First-principles data

Q: What does r2SCAN give for SrNi2AlO6 (C2/m)?
A: The density ρ is 4.51 g/cm³, the cohesive energy of the solid is 5.23 eV per atom and the density of states at the Fermi energy is 0.278 per eV per atom.